Simulation summary

formula	space group	system	method	result
intermetallic Mg<sub>5</sub>La<sub>4</sub>Y	P4/mmm	-	PET-OMat-S (machine-learned potential)	G<sub>VRH</sub> 16.08 GPa; Young's modulus (Voigt–Reuss–Hill average) 41.62 GPa; C<sub>11</sub> 39.87 GPa; C<sub>12</sub> 31.31 GPa; C<sub>13</sub> 29.91 GPa; C<sub>33</sub> 41.94 GPa
intermetallic CoCu<sub>6</sub>Al	R-3m	(11-20) surface plane, 6.0 Å film	HSE06 hybrid DFT	electronic density of states near the Fermi level (within about 0.2 eV) 0.273 states/eV per atom; spin polarization P close to the Fermi level -13.89 %; maximum spin magnetic moment on a single atom 1.974 μ_B